Computed values

Calculations on the Se_Si–Bi_Si center in diamond cubic Si (charge 0, spin 1/2, about C3v symmetry, nucleus: Si with 4 Si at 2.35 to 2.36 Å, 3.85 Å from the atom with the most spin, mean of 3 alike) with DD-PBE0 on HSE06 geometries (remark: probably depends on the cell's size) yield a local spin population from Voronoi analysis of 0.010 electrons.
With r2SCAN on HSE06 geometries, we obtain for the F_i–Cl_C center in 4H-SiC (4H polytype, charge -1, spin 1/2, on the hexagonal site of C, about C1 symmetry, nucleus: Si with 4 C at 1.88 to 1.90 Å and 1 Si at 2.64 Å, 2.64 Å from the atom with the most spin) a local spin population from Voronoi analysis of 0.054 electrons.
Calculations on the Ti_Hf–Si_Hf center in monoclinic HfO2 (charge +1, spin 1/2, about C1 symmetry, nucleus: Si with 5 O at 1.70 to 1.88 Å, part of the defect, 1.77 Å from the atom with the most spin) with DD-PBE0 on HSE06 geometries (remark: a lower, rearranged state exists) yield a local spin population from Voronoi analysis of -0.007 electrons.
With r2SCAN on HSE06 geometries, we obtain for the Va_O–F_O center in hexagonal La2O3 (space group P-3m1, no. 164) (charge -1, spin 1, on the O site with 6 La at a mean 2.73 Å and the O site with 4 La at a mean 2.39 Å, about Cs symmetry, nucleus: La with 7 O at 2.36 to 2.78 Å, 5.37 Å from the atom with the most spin, mean of 2 alike) a local spin population from Voronoi analysis of 0.021 electrons.
Calculations on the P_Si–F_O center in sinoite (Si2N2O) (charge -1, spin 1/2, about C1 symmetry, nucleus: Si with 1 O at 1.62 Å, 3 N at 1.71 to 1.74 Å and 1 P at 2.49 Å, 2.49 Å from the atom with the most spin) with DD-PBE0 on HSE06 geometries (remark: this charge is never the stable one) yield a local spin population from Voronoi analysis of 0.088 electrons.
Calculations on a Tc_Al center in wurtzite AlN (space group P63mc, no. 186) (charge -1, spin 5/2, about C3v symmetry, nucleus: Tc with 4 N at 2.14 to 2.15 Å, part of the defect and with the most spin) with DD-PBE0 on HSE06 geometries yield a local spin population from Voronoi analysis of 3.772 electrons.
With r2SCAN on HSE06 geometries, we obtain for an Ir_Ti center in rutile TiO2 (charge +1, spin 1, about D2h symmetry, nucleus: O with 3 Ti at 1.94 to 1.98 Å, 4.57 Å from the atom with the most spin, mean of 8 alike) a local spin population from Voronoi analysis of 0.005 electrons.
Calculations on the Va_O–Ti_Hf center in zircon-type HfSiO4 (charge -1, spin 1/2, about Cs symmetry, nucleus: Ti with 7 O at 2.11 to 2.27 Å, part of the defect and with the most spin) with r2SCAN on HSE06 geometries yield a local spin population from Voronoi analysis of 0.953 electrons.
Calculations on the Ta_Zr–Sr_Zr center in m-ZrO2 (charge 0, spin 1/2, about C1 symmetry, nucleus: Ta with 7 O at 1.86 to 2.26 Å, part of the defect, 3.92 Å from the atom with the most spin) with DD-PBE0 on HSE06 geometries (remark: this charge is never the stable one) yield a local spin population from Voronoi analysis of 0.000 electrons.
With HSE06, we obtain for the H_i–Cd_Ga center in zinc-blende GaP (space group F-43m, no. 216) (charge -1, spin 1/2, about C3v symmetry, nucleus: Ga with 4 P at 2.36 to 2.37 Å, 2.97 Å from the atom with the most spin, mean of 3 alike) (remark: this charge is never the stable one) a local spin population from Voronoi analysis of 0.005 electrons, a s-orbital spin population in the atom's PAW sphere of 0.002 electrons, an atomic p spin population ρp (PAW sphere) of -0.001 electrons and a d contribution to the site's PAW-sphere spin magnetisation of 0.003 electrons.
Calculations on an Ag_Si center in zinc-blende Si0.5Ge0.5 (space group F-43m, no. 216) (an ordered alloy, charge -2, spin 1/2, about C1 symmetry, nucleus: Si with 4 Ge at 2.40 to 2.41 Å, 6.01 Å from the atom with the most spin) with HSE06 yield a local spin population from Voronoi analysis of 0.039 electrons, a s-orbital spin population in the atom's PAW sphere of 0.003 electrons, an atomic p spin population ρp (PAW sphere) of 0.011 electrons and a d contribution to the site's PAW-sphere spin magnetisation of 0.002 electrons.
Calculations on a Pt_Ga center in zinc-blende GaAs (space group F-43m, no. 216) (charge 0, spin 3/2, about Td symmetry, nucleus: Ga with 4 As at 2.45 Å, 6.94 Å from the atom with the most spin, mean of 12 alike) with HSE06 (remark: the ground state is unsure) yield a local spin population from Voronoi analysis of 0.000 electrons and an atomic p spin population ρp (PAW sphere) of -0.001 electrons.
Calculations on Ga on Hf's site next to W on Hf's site in HfZrO4 (space group Pc) (polar orthorhombic phase, Hf and Zr in alternate (001) planes, charge -2, spin 3/2, about C1 symmetry, nucleus: W with 6 O at 2.05 to 2.20 Å, part of the defect and with the most spin) with PBEsol on HSE06 geometries yield a local spin population from Voronoi analysis of 1.992 electrons.
With r2SCAN on HSE06 geometries, we obtain for the Va_C–O_C center in C (space group Fd-3m, no. 227) (charge +1, spin 1/2, about Cs symmetry, nucleus: C with 4 C at 1.54 to 1.56 Å, 4.4 Å from the atom with the most spin) (remark: may be spin-contaminated) a local spin population from Voronoi analysis of -0.029 electrons.
With PBEsol on HSE06 geometries, we obtain for a Hg_Mg center in rock-salt MgO (charge +2, spin 1, about Oh symmetry, nucleus: Mg with 6 O at 2.05 to 2.16 Å, 3.05 Å from the atom with the most spin, mean of 12 alike) a local spin population from Voronoi analysis of -0.003 electrons.
With PBEsol on HSE06 geometries, we obtain for a Pt_Ga center in β-Ga2O3 (space group C2/m, no. 12) (charge 0, spin 1/2, on the Ga site with 6 O at a mean 2.00 Å, about C1 symmetry, nucleus: Ga with 6 O at 1.94 to 2.06 Å, 3.1 Å from the atom with the most spin) a local spin population from Voronoi analysis of 0.000 electrons.